First-principles data

W2MoS4Se2 (Cm, No. 8), nanosheet, 1 monolayer by PET-MAD-S 1.6+D3(BJ) (machine-learned potential) -> cleaving energy 0.48 J/m2